Task: estimate the MACE-MPA-0 (machine-learned potential) result for a neutral carbon-on-silicon antisite (site 1 of 3) in TiSi5C6 [R3, No. 146] (48-atom cell, from the pure elements).
Answer: ΔE_f 4.20 eV

Q: What does LDA give for a neutral missing antimony atom (site 1 of 2) in VSb2Se4 [C2/m, No. 12] (28-atom cell, from the pure elements) (remark: doubtful: it includes the strain energy of another functional's geometry)?
A: The ΔE_f is -0.16 eV.

Task: estimate the GGA-PBEsol result for a neutral missing palladium atom (site 3 of 5) in MnPd14Cu [P4/mmm, No. 123] (32-atom cell, from the pure elements).
Answer: ΔE_f 1.65 eV

Q: What does GGA-PBEsol give for a neutral lithium-on-indium antisite in Li2InGaTe4 [I-4, No. 82] (40-atom cell, from the pure elements) (remark: doubtful)?
A: The ΔE_f is 1.18 eV.

Q: What does HSE06 give for a neutral missing oxygen atom (next to 1 Cr and 2 Sc) in Sc2IrCrO8 [Cmmm, No. 65] (24-atom cell, from the pure elements) (remark: doubtful: it includes the strain energy of another functional's geometry)?
A: The ΔE_f is 1.14 eV.

Q: What does SevenNet-0 (machine-learned potential) give for a neutral missing oxygen atom (next to 1 Mg, 1 Si and 2 Zn) in MgZn3Si2O8 [Imm2, No. 44] (28-atom cell, from the pure elements)?
A: The ΔE_f is 5.55 eV.

Q: What does MACE-MPA-0 (machine-learned potential) give for a neutral missing titanium atom (site 1 of 2) in Ti4InSnC2 [P-6m2, No. 187] (32-atom cell, from the pure elements)?
A: The ΔE_f is 3.90 eV.

Q: What does GGA-PBEsol give for a neutral hafnium interstitial in Hf4AlC3 [P63/mmc, No. 194] (48-atom cell, from the pure elements)?
A: The ΔE_f is 1.10 eV.

Q: What does GGA-PBEsol give for a neutral N vacancy (site 3 of 3) in PbN3Cl [P21/m] (40-atom cell, from the pure elements) (remark: doubtful)?
A: The ΔE_f is 0.38 eV.

Task: estimate the LDA result for a neutral missing sulfur atom (site 2 of 4) in ZrWMo2S8 [P-6m2, No. 187] (36-atom cell, from the pure elements) (remark: doubtful: it includes the strain energy of another functional's geometry).
Answer: ΔE_f 4.41 eV

Task: estimate the HSE06 result for a neutral missing tellurium atom (4-fold site) in a sheet of TaMnTe2 (32-atom cell, from the pure elements) (remark: doubtful: it includes the strain energy of another functional's geometry).
Answer: ΔE_f 1.94 eV

Q: What does r²SCAN give for a neutral As vacancy in CuIn3As2Se2 [P-4m2] (32-atom cell, from the pure elements)?
A: The ΔE_f is 2.69 eV.

Task: estimate the GGA-PBEsol result for a neutral missing aluminum atom (site 2 of 2) in Ga4Al2PAs5 [R3, No. 146] (48-atom cell, from the pure elements) (remark: doubtful).
Answer: ΔE_f 3.55 eV

Task: estimate the PET-OMat-S (machine-learned potential) result for a neutral missing arsenic atom in CsNa2As [Pmmn, No. 59] (32-atom cell, from the pure elements).
Answer: ΔE_f 2.28 eV

Task: estimate the r2SCAN+D3(BJ) result for a neutral indium-on-gallium antisite (site 1 of 3) in In3Ga3Se5Te [P3m1, No. 156] (48-atom cell, from the pure elements).
Answer: ΔE_f 0.17 eV

Q: What does HSE06 give for a neutral Ge-on-Si antisite (site 2 of 3) in Sn6Ge7Si3 [Pm] (32-atom cell, from the pure elements) (remark: doubtful: it includes the strain energy of another functional's geometry)?
A: The ΔE_f is -0.14 eV.